First-principles data

With LDA, we obtain for GeBiSbTe4 (R3m) (remark: without LO-TO splitting) a top zone-centre optical mode of 173 cm⁻¹. With r²SCAN, we obtain for Au substituting for Os in B2 TiOs (Pm-3m) (1 in 16) (remark: doubtful: it includes the strain energy of another functional's geometry) an energy of substitution of 1.86 eV. Calculations on the (112̄0) YScInN₃ surface (P3m1, no. 156) (film 8.3 angstroms in thickness) with r²SCAN yield a theoretical band gap of 1.08 eV. Calculations on IrPdSi₂ (Pmn2₁, no. 31) with WC yield a D(E) averaged from about 0.4 eV below to about 0.4 eV above E_F of 0.191 states/eV per atom. With PET-MAD-S 1.6 (machine-learned potential), we obtain for the (112̄0) ordered Hg₀.₅Zn₀.₅Te surface (R3m, no. 160) (film 4.5 angstroms in thickness) a surface formation energy of 0.20 J/m^2. With PBE, we obtain for the (110) 3C-SiC surface (H-terminated 13.9 Å slab) a conduction band minimum below the vacuum level of 3.38 eV. With LDA, we obtain for PbGeCSi (R3m, no. 160) a D(E) averaged from about 0.4 eV below to about 0.4 eV above E_F of 0.104 states/eV per atom. Calculations on C40 VSi₂ with PBE yield a formation energy from the elements of -0.48 eV atom⁻¹. Experiment gives it a formation enthalpy of -30 kcal/mol (298 K). Calculations on Al_Zn in CdZnSn₂O₆ (R3, no. 146) (1-in-4 replacement) with PBE+D3 (remark: doubtful: it includes the strain energy of another functional's geometry) yield an energy of substitution of -2.77 eV. Calculations on Zr₃TiPd₄Sn₄ (P4̄3m, no. 215) with r²SCAN yield a formation energy from the elements of -0.81 eV atom⁻¹. Calculations on BaSrCeSnO₆ (Pmmm, no. 47) with PBEsol yield a theoretical density of 6.269 g/cm3, an avg. NN distance r_NN of 2.259 Å, a unit-cell parameter a of 4.275 Å, a unit-cell parameter b of 5.987 Å, a unit-cell parameter c of 6.000 Å and a mean Ba–neighbor distance (12 nearest neighbors) of 3.018 Å. Calculations on the (001) surface of GdGaO3 (C2/m) (11.6 Å film) with PBEsol yield a VBM depth below vacuum of 6.52 eV. Calculations on Mg2SiGeAs4 (I-4) with SevenNet-0 (machine-learned potential) yield a formation energy from the elements of -0.31 eV atom⁻¹. Calculations on the (001) TiSi2-type TiGe₂ surface (film 10.9 angstroms in thickness) with PBEsol yield an avg. NN distance r_NN of 2.612 Å, a z_max − z_min of the slab's atomic positions of 8.961 Å and a minimum atomic pair distance r_min of 2.564 Å. Calculations on CdIn₂Se₄ (P4̄2m, no. 111) (at a (001) biaxial strain of +1%) with PBEsol yield a unit-cell parameter a of 5.840 Å and a unit-cell parameter c of 5.849 Å. In experiments on unstrained CdIn2Se4 (P-42m), a = 5.823 Å (298 K, a = c). Calculations on GeSi₂C₂Sn (P3m1, no. 156) with r2SCAN+D3(BJ) yield a D(E) averaged from about 0.4 eV below to about 0.4 eV above E_F of 0.117 states/eV per atom.